First-principles data

a single Sb adatom at an A step (with a square microfacet) of Co(0001) was studied in RPBE, where its distance to the nearest Co atom at the step's foot equals 2.64 Å, its atoms-in-molecules (Bader) charge at the step foot equals -0.02 e and its magnitude of the Hirshfeld spin moment at the step's foot equals 0.10 μ_B.